Compound  Symmetry  System  Method  Remark  Result
La2GaAl5  Amm2  (010) surface, 13.2 Å film  N12  doubtful: it includes the strain energy of another functional's geometry  surface formation energy 1.3 J/m^2
HfSn$_{2}$S$_{3}$Se$_{3}$  No. 146  2D slab, 3 layers  r2SCAN+D3(BJ)-ATM  -  cleaving energy 0.2 J/m^2
Cr2Mn  -  (0001) film, about 12 Å thick ({111} on the underlying cubic axes), with V for the outermost Cr  GGA-PBEsol  -  WF 3.6 eV
Pt2Ni2Cu2Al9  P-3m1  neutral Ni vacancy, 45-atom cell, from the pure elements  rev-vdW-DF2  doubtful: it includes the strain energy of another functional's geometry  formation energy 2.1 eV
MoAlSb  No. 107  -  SevenNet-0 (machine-learned potential)  without LO-TO splitting  top zone-centre optical mode 265 cm⁻¹
Ba$_{2}$CdAsBi  No. 36  -  HSE06 hybrid DFT  -  lattice parameter a 4.782 Å; b-axis lattice constant 17.75 Å; cell length c 8.553 Å; ρ$_{calc}$ 6.137 g/cm³; ⟨d$_{NN}$⟩ 3.037 Å; closest atom–atom distance 2.801 Å
Pb2SnS3  Pmmn  (010) surface, 18.6 Å film  BLYP  doubtful: it includes the strain energy of another functional's geometry  surface formation energy 0.2 J/m^2
RhTaO4  P2/c  (001) surface, 10.2 Å film  r2SCAN+rVV10  -  computed lowest direct band-gap energy E$_{dir}$ 0.940 eV